Compound	System	Method	Remark	Result
C migration in bulk W	-	DFT (PBEsol)	the same calculation in r2SCAN missed its lab check	diffusion barrier of interstitial C 1.56 eV
C diffusion along the Σ7 (111) twist grain boundary in fcc Cu	-	r2SCAN meta-GGA	this method missed its lab check	C interstitial migration barrier along [32̄1̄] 0.78 eV; C interstitial migration barrier along [145̄] 0.78 eV
C transport along the coincidence interface of Mo(110) with Ru(0001)	near-coincidence match 15:16, rotated through 24.7°, Ru layer strained in plane by 3% and 0.9%	r2SCAN meta-GGA	this method missed its lab check; an idealized interface	C interstitial migration barrier along [1̄11] 1.64 eV; C interstitial migration barrier along [11̄2] 1.64 eV